[hybrid DFT (HSE06)] BaAu2Te2 (space group #139): mass per unit volume = 9.145 g/cm^3, mean nearest-neighbour distance = 3.025 angstrom, unit-cell edge length a = 4.411 angstrom, c-axis lattice parameter = 14.68 angstrom, average of the 8 shortest interatomic distances from the Au site = 2.999 angstrom